Calculated properties

- In₃GaSb₄ (P4̄3m, #215): PBEsol (remark: doubtful) transverse speed of sound in a polycrystal 1.610 km/s, elastic Debye temperature 168.5 K